DFT results

- GeIrS3 in P21/m: r2SCAN+rVV10 germanium electric field gradient (V<sub>zz</sub>) -2.77 ×10²¹ V/m², asymmetry parameter of the electric field gradient at Ge 0.77, unsigned quadrupole coupling constant (QCC) of Ge 13.1 MHz, highest Ge NQR frequency 2.08 MHz
- MgTiZn2 in P4/mmm: r2SCAN magnetic moment per atom 0.00 μB/atom
- MgNb2Rh2 in P4/mbm: r2SCAN real part of the dielectric function at 633 nm 3.6, ε<sub>2</sub> at 633 nm 26
- ordered Hf<sub>0.5</sub>Ti<sub>0.5</sub>Ga in I4<sub>1</sub>md, tetragonal: r2SCAN Bader volume averaged over Hf sites 15.8 Å3, Bader volume averaged over Ti sites 12.4 Å3, Bader volume averaged over Ga sites 20.9 Å3